First-principles data

According to SevenNet-0 (machine-learned potential), Mg2BiSbO6 [R-3] has a bulk elastic modulus of 136 GPa.
According to DFT (PBEsol), LaPdGaSi [R3m] has an elastic modulus C13 of 62.84 GPa, an elastic modulus C33 of 122.9 GPa, an elastic modulus C44 of 60.08 GPa, a direction-averaged Drude plasma frequency of 4.117 eV, a ħω_p,ab of 4.482 eV and a bare c-axis plasma frequency ωp,c of 3.269 eV.